Calculated properties

With rev-vdW-DF2//r²SCAN+rVV10, we obtain for the reaction O-H* + RuO4 → O-RuO3(OH)* at a full inhibitor layer of 2,2,6,6-tetramethyl-3,5-heptanedione (enol) (bound by Hthd + OH* → C11H19O2* + H2O; 1.4 per nm²) on amorphous SiO2 surface bearing 4.1 OH groups per nm² (1.45 nm² cell) (remark: not checked against measurements; one patch of a glass that a learned potential made; the reference layer relaxed to a lower form; the slab has a lower form) a transition-state energy (relative to the separated reactants) of 1.08 eV, an activation barrier (from the adsorbed state) of 1.42 eV, a shift of the transition-state energy by the inhibitor (inhibited less uninhibited surface, each at its best site) of 0.37 eV and a reaction energy (from the separated reactants to the adsorbed products) of 0.72 eV.